Calculated properties

Mo2Ga2C (space group P63/mmc) | DFT-r2SCAN | r2SCAN resistivity of a square wire of width 8 nm at room temperature, including any spin-orbit correction 29.2 μΩ·cm | r2SCAN Drude scattering time τ of electrons at room temperature, including any SOC correction 14.0 fs | r2SCAN Ziman electron-phonon resistivity at 77 K, SOC-corrected where applicable 3.46 μΩ·cm | plasma energy ħω_p calculated with r2SCAN, including any SOC shift 3.56 eV | relative increase in electron-phonon resistivity with temperature at room temperature in r²SCAN (spin-orbit correction included, if any) 0.407 % per K | ratio of worst-direction to best-direction resistivity in r2SCAN, after any SOC correction 9.09
BiZn4Sb7O16 (space group #6) | r2SCAN+rVV10 | bulk modulus K 58 GPa
GaAsSe (space group R-3m) | r2SCAN+rVV10 | bulk modulus K 29 GPa
MgAl2Nb4O10 (space group #58) | DFT-r2SCAN | volume per atom 11 Å^3/atom
Ag2PdO3 (space group #8) | DFT-r2SCAN | volume per atom 13 Å^3/atom
K12WO6 (space group #14) | DFT-r2SCAN | mass per unit volume 1.91 g/cc | ΔE vs. competing phases 41 meV atom⁻¹ | atomisation energy per atom 3.12 eV atom⁻¹ | density of states at the Fermi level 0.28 per eV per atom
K4Zn7Sn6Sb10 (space group #161) | HSEsol | calculated E_g^dir 0.92 eV | calculated band-gap energy (incl. SOC) 0.44 eV | mass per unit volume 5.26 g/cc
Pb3La2Sn3S12 (space group #26) | HSE06 with spin-orbit coupling where it matters | m_e* 0.29 m_0
Li3NiIr5Zn (space group #8) | DFT-r2SCAN | calculated electronic band gap 0.0 eV
BaHfTe3 (space group #62), (102) face | DFT-r2SCAN | surface energy σ 0.3 J/m^2
PbSn2PoTe2 (space group I4/mmm) | r2SCAN+rVV10 | G 29 GPa | Young's modulus 71 GPa
NiSnGe2O7 (space group P1), temperature: 300 | Boltzmann equation in PET-OMat, on a structure that the potential relaxed and DFT didn't | average lattice thermal conductivity at room temperature from the Boltzmann transport equation with a machine-learned potential 4.21 W/(m·K) | MLIP-BTE lattice thermal conductivity κ_L in the best-conducting direction at room temperature 4.95 W/(m·K) | Boltzmann-transport lattice thermal conductivity κ_l along the poorest-conducting direction at room temperature from a machine-learned force field 3.02 W/(m·K) | ratio of κ_L along the most conductive direction to that along the least conductive at room temperature (Boltzmann transport, ML interatomic potential) 1.64 | isotropic average of κ_l at room temperature in the absence of isotopic disorder (MLFF-based Boltzmann transport calculation) 4.24 W/(m·K) | avg. phonon linewidth/frequency (300 K, BTE, ML potential) 2.40 %
MgAu2O4 (space group #15), temperature: 300 | DFT-r2SCAN | c-axis κ_lat at room temperature from first-principles Boltzmann transport (r²SCAN) 7.29 W/(m·K)
Sb2TeS2 (space group #62) | r2SCAN+D4 | volume per atom 28 Å^3/atom
LuHg2 (space group #191) | DFT-r2SCAN | mass per unit volume 14.00 g/cc | ΔE vs. competing phases 15 meV atom⁻¹ | density of states at the Fermi level 0.50 per eV per atom
BaAgCrTeO6 (space group F-43m) | DFT-HSE06 | calculated E_g^dir 2.13 eV